formula, space group, case, theory, DOS within ~0.4 eV of E_F [states/eV per atom]
CoTeS2, R-3m, "neutral cobalt on the sulfur site, calculated in a cell of 28 atoms", r²SCAN, 0.387